Simulation summary

1. bare TiN(100), reaction [C5H7O2]* + WF6 → F* + [C5H7O2]WF5* at a full inhibitor layer of acetylacetone (enol) (bound by Hacac → C5H7O2* + ½ H2; 3.4 per nm²), less one molecule per cell,, 1.78 nm² cell, gas at 10 Pa: transition-state theory on optB88-vdW//r2SCAN+rVV10 (remark: not checked against measurements; from a constrained structure, not a true saddle; its electronic state is in doubt; other bonds change too; the adsorbed precursor is ionized, so this holds only at about one per cell; with estimated vibrations) log10(r_net / s⁻¹) per site at 250 °C, competing reactions neglected 3.0, log10(r_net / s⁻¹) per site at 400 °C, competing reactions neglected 2.2, log10(r_net / s⁻¹) per site at 550 °C, competing reactions neglected 1.7
2. bare cubic-phase TaN(100) with a distortion, reaction Ta(NMe2)5 → Ta(NMe2)4* + NMe2* (Ta(NMe2)5 = pentakis(dimethylamido)tantalum) at a full inhibitor layer of aniline (bound by aniline → C6H6N* + ½ H2; 3.9 per nm²), lateral cell area: 1.54 nm²: optB88-vdW//r2SCAN+rVV10 (remark: not checked against measurements; a structure isn't fully relaxed; from a constrained structure, not a true saddle; its electronic state is in doubt; the ideal slab's distortion is peculiar to this cell) TS energy relative to separated reactants 5.74 eV, activation barrier relative to the adsorbed state 6.65 eV, ΔETS, inhibited minus uninhibited surface, each at its best site 8.08 eV